Calculated properties

[r2SCAN+rVV10] hydrogenated amorphous silicon, with 10% H (modelled as H12Si108), one Xe atom, at one cell's lowest site, centred 2.34 Å from the nearest atom of the undisturbed glass, closest contact Xe to H 2.60 Å, at rest (remark: a learned potential made the glass): net charge on the Xe atom by Bader partitioning = 0.03 e, largest shift in position of a host atom = 0.30 Å, ΔE_strain of the amorphous host = 0.23 eV